Computed values

We ran PBE on titanium vanadium oxide (Ti3VO8) in P-4m2 (uniaxial ε_[001] = +1.6%, ε⊥ = 0) and found that its calculated band gap is 0.00 eV.

When ordered HgS0.5Te0.5 in Cm is calculated with LDA, the calculated band gap is 0.00 eV.